SevenNet-0 (machine-learned potential) predicts that WAs4 (No. 15) (remark: doubtful: it relaxed to a cell whose proportions differ from the given one's by over 8%; without LO-TO splitting) has a highest optical phonon frequency at Γ of 237 cm-1.
HSE predicts that Rb5AgO2Se (P4/mmm) (on the lattice of Rb5AgO2Te) has a calculated minimum vertical band gap of 2.374 eV.
GGA-PBEsol gives NaCaAs (F-43m) (on the lattice of NaCaP) (remark: doubtful) a hole effective mass (harmonic mean over directions) of 2.944 m0.
optB88-vdW gives TaCu (No. 221) an electronic density of states near the Fermi level (within about 0.2 eV) of 0.520 states/eV per atom.
PET-OMat-S (machine-learned potential) predicts that MoPt3Ni (C2/c) has a bulk modulus K of 240 GPa.
GGA-PBEsol predicts that Mn2Fe2PtNi3 (No. 107) has a wavenumber of the lowest-lying optical phonon at the Brillouin zone centre (negative if imaginary) of 124.2 cm-1.
DFT-LDA gives CdHg2Zn2Se5 (No. 160) an average volume per atom of 25.9 Å³ per atom.
DFT-LDA predicts that C2H6Te6 (No. 14) has a calculated energy band gap of 0.00 eV.
r²SCAN predicts that Ge3PO4F3 (R3) (remark: doubtful: it includes the strain energy of another functional's geometry) has an E_f of -2.02 eV/atom.
PET-MAD-S 1.6 (machine-learned potential) gives MgSnBr6 (No. 149) an E_f of -1.15 eV/atom.
r²SCAN predicts that HfSnTe4 (No. 12) (remark: doubtful) has an electronic density of states near the Fermi level (within about 0.2 eV) of 0.324 states/eV per atom.
GGA-PBEsol predicts that CrGaB2O6 (R-3) (spins up-up-down) has a net magnetization of 0.10 μB per atom.
HSE06+D3(BJ) gives SnS2 (R-3m) (+1.5% biaxial strain in the (10-10) plane, other dimensions held) a calculated energy band gap of 2.20 eV. Measurements on unstrained SnS2 (phase not stated) find a band gap of 2.18 eV (bulk).
WC predicts that Fe3Ir (No. 123) (under biaxial strain of +3.6% in the (001) plane, other dimensions fixed) has an electronic density of states near the Fermi level (within about 0.2 eV) of 0.702 states/eV per atom, a degree of spin polarisation around E_F of -13.38 % and a largest local spin magnetic moment μ_spin of 2.791 Bohr magnetons.
HSE12 gives MnNi6Cu (No. 123) an average volume per atom of 11.7 Å³ per atom.
HSE predicts that Cu2ZnSiS2Se2 (No. 42) (4 GPa) has a cell length a of 7.432 Å, a lattice parameter b of 7.582 Å, a c-axis length of 10.71 Å, a D_calc of 4.870 g/cm³, a mean distance to the closest neighbouring atom of 2.224 Å and a shortest bond length from Zn to its first coordination sphere of 2.358 Å.